DFT results

Compound & Symmetry & Case & Method & Remark & Result \\
\hline
InCuBa$_{2}$O$_{3}$S & P4/nmm & +1.5% shear, axes [110] and [001] & HSE06 & doubtful: the cells may differ in a second way, such as a distortion that only some of them made, so their differences needn't come from the stated change & calculated smallest direct gap 1.709 eV \\
C9H8BrNS & P-1 & - & HSE06+D3(BJ) & - & calculated smallest direct gap 3.020 eV; hole effective mass m$_{h}$* harmonically averaged over directions 2.630 m0 \\
BiBa$_{2}$Br & R$\bar{3}$m & -3% biaxial strain parallel to (0001) & DD-RSH-CAM & - & calculated smallest direct gap 1.548 eV \\
C$_{5}$H$_{5}$NTe$_{3}$ & P$\bar{1}$ & at a pressure of 3 GPa & HSE06+D3(BJ) & - & calculated smallest direct gap 0.709 eV \\